According to r2SCAN, a (311) slab of VAg3Se4 (P-43m) (remark: may be polar) has a specific surface energy of 0.38 J m-2. According to r2SCAN, a (10-1) slab of ordered KGa0.5Al0.5Sn2 (P21) has a specific surface energy of 0.45 J m-2. According to r2SCAN, a (0001) slab of Nb4ScB6P2 (P-6m2) has a specific surface energy of 2.47 J m-2. According to r2SCAN, a (001) slab of Ta13Zn14S15 (P-4m2) (remark: perhaps lowered by a distortion) has a specific surface energy of 0.67 J m-2. At the r2SCAN+rVV10 level, a (001) slab of CdTeO3 (Pbca) shows a specific surface energy of 0.60 J m-2. According to r2SCAN, a (110) slab of CoMg (Fd-3m) has a specific surface energy of 1.40 J m-2. At the r2SCAN+U level, a (2-1-16) slab of MgNiB2O6 (R-3) (no spin) shows a specific surface energy of 1.47 J m-2. At the r2SCAN+rVV10 level, a (101) slab of SrLiSb (Pnma) shows a specific surface energy of 0.77 J m-2. At the PBEsol level, a (10-1) slab of Sc4Y2SiS5 (C2/m) shows a specific surface energy of 0.69 J m-2. At the r2SCAN level, a (101) slab of BeCu2SiSe4 (I-42m) shows a specific surface energy of 0.43 J m-2. According to r2SCAN, a (102) slab of ordered Hf0.5Zr0.5PtGe (P-4m2) (remark: may be polar) has a specific surface energy of 2.06 J m-2. At the r2SCAN+rVV10 level, a (102) slab of alpha-LaS2 shows a specific surface energy of 0.81 J m-2. According to r2SCAN+rVV10, a (0001) slab of RhCsTe2 (P63/mmc) (another cut) (remark: may be polar) has a specific surface energy of 0.88 J m-2. According to r2SCAN+U, a (10-1) slab of LiCrTe2O6 (P21) has a specific surface energy of 0.86 J m-2. According to r2SCAN, a (041) slab of TaYB4 (Pbam) has a specific surface energy of 2.32 J m-2. According to r2SCAN, a (110) slab of GaLiGe2N4 (I-42m) has a specific surface energy of 2.21 J m-2.